Within r²SCAN+rVV10, the band of the Si-O stretch of OH bonded to Si (mixed with the motion of the slab's own bonds; bend of OH bonded to Si; the higher in wavenumber of 2 such; one mode per cell) at the reacting site after the step O-HfI3* + H → O-HfI2* + HI (earlier: HfI4 binds at O-H and loses I as HI) on hydroxylated (101) face of α-cristobalite SiO$_{2}$ with 4.9 OH nm⁻² present as single silanols (cell area 1.6 nm²) (remark: such values missed their lab check in r2SCAN+rVV10; the product may have lower forms) is found to have a harmonic vibrational frequency of 969 cm-1 and a harmonic frequency with H replaced by D of 944 cm-1.

Lu on Hf's site next to Sn on Hf's site in monoclinic HfO2 (space group P21/c) (in its lowest form at each charge) was studied in HSEsol (remark: the supercell may bias an open shell's anisotropy; not checked against measurements), where its biaxial strain coefficient of the formation energy, (001) plane, tensile strain positive, charge state q = 0 equals -61 meV/% and its strain derivative of the defect formation energy under uniaxial tension along [100], charge state 0 equals -12 meV/%.

One impact of a neutral 25 eV Ne atom on clean Si(100) (p(2×2), buckled dimers) (normally incident on a substrate at 0 K, aimed 0.1 Å off the outermost silicon atom, along a line 0.10 Å from top-layer silicon and 1.82 Å from silicon 1.4 Å beneath the top, depths from the outermost substrate atom, negative on the vacuum side) was studied in r²SCAN molecular dynamics (remark: one trajectory, not a mean), where its ΔE$_{pot}$ at 52.3 fs equals 9.21 eV, its ΔE$_{pot}$ at 93.6 fs equals 16.39 eV and its ΔE$_{pot}$ at 513.4 fs equals 9.96 eV.

Within HSE06, Zn at the Ga position complexed with Ge at the Ga position in monoclinic gallia (charge +1, spin 1/2, on the Ga site with 4 O at a mean 1.84 Å and the Ga site with 4 O at a mean 1.84 Å, about C1 symmetry, nucleus: Ga with 4 O at 1.82 to 1.87 Å, 3.23 Å from the atom with the most spin) is found to have a Voronoi atomic spin population ρ of -0.003 electrons, a net s-electron spin within the atom's projector augmented-wave sphere of -0.001 electrons, a p-projected spin magnetization within the atom's PAW sphere of -0.003 electrons and a N$_{d}$↑ − N$_{d}$↓ in the atom's PAW sphere of 0.001 electrons.